Simulation summary

According to DFT-HSE06, Re on Si's site in β-Si3N4 (P63/m) (net spin 0 μB at charge -1 and 1 μB at charge -2, in a metastable form at charge -2) (remark: one charge is never the lowest (negative U); such values missed their lab check) has a Franck–Condon energy E_FC in final charge state -1, from the ground-state geometry of initial charge state -2 of 0.96 eV, a Huang–Rhys factor S for relaxation in charge state -1 from the geometry of charge state -2 of 32, an energy of the effective phonon mode at charge -1, 1D configuration coordinate for the -1/-2 transition of 25 meV, a Franck–Condon energy E_FC in final charge state -2, from the ground-state geometry of initial charge state -1 of 0.76 eV, a Huang–Rhys factor S for relaxation in charge state -2 from the geometry of charge state -1 of 27 and an energy of the effective phonon mode at charge -2, 1D configuration coordinate for the -1/-2 transition of 22 meV.

At the HISS level, the W_Hf defect in monoclinic HfO2 (total spin moment of 2 μB in the 0 charge state and 3 μB in the -1 charge state) (remark: a lower electronic state was found; such values missed their lab check) shows a Franck–Condon energy E_FC in final charge state 0, from the ground-state geometry of initial charge state -1 of 1.47 eV, a Huang–Rhys factor S for relaxation in charge state 0 from the geometry of charge state -1 of 39, an energy of the effective phonon mode at charge 0, 1D configuration coordinate for the 0/-1 transition of 34 meV, a Franck–Condon energy E_FC in final charge state -1, from the ground-state geometry of initial charge state 0 of 1.53 eV, a Huang–Rhys factor S for relaxation in charge state -1 from the geometry of charge state 0 of 50 and an energy of the effective phonon mode at charge -1, 1D configuration coordinate for the 0/-1 transition of 27 meV.

At the DD-r2SCAN level, the Zn_Si defect in Si (total spin moment of 1 μB in the -1 charge state and 0 μB in the -2 charge state) (remark: this level is far from its measurements; such values missed their lab check) shows a Franck–Condon energy E_FC in final charge state -1, from the ground-state geometry of initial charge state -2 of 0.10 eV, a Huang–Rhys factor S for relaxation in charge state -1 from the geometry of charge state -2 of 4.2, an energy of the effective phonon mode at charge -1, 1D configuration coordinate for the -1/-2 transition of 23 meV, a Franck–Condon energy E_FC in final charge state -2, from the ground-state geometry of initial charge state -1 of 0.15 eV, a Huang–Rhys factor S for relaxation in charge state -2 from the geometry of charge state -1 of 5.5 and an energy of the effective phonon mode at charge -2, 1D configuration coordinate for the -1/-2 transition of 27 meV.

According to HISS, the O_C defect in 4H-SiC (cubic-like C lattice site (k), N↑ − N↓ = 1 at charge +1 and 0 at charge 0 (moments in μB), local-minimum but not lowest-energy structure at charge +1) (remark: such values missed their lab check) has a Franck–Condon energy E_FC in final charge state +1, from the ground-state geometry of initial charge state 0 of 1.66 eV, a Huang–Rhys factor S for relaxation in charge state +1 from the geometry of charge state 0 of 42, an energy of the effective phonon mode at charge +1, 1D configuration coordinate for the +1/0 transition of 39 meV, a Franck–Condon energy E_FC in final charge state 0, from the ground-state geometry of initial charge state +1 of 0.60 eV, a Huang–Rhys factor S for relaxation in charge state 0 from the geometry of charge state +1 of 15 and an energy of the effective phonon mode at charge 0, 1D configuration coordinate for the +1/0 transition of 36 meV.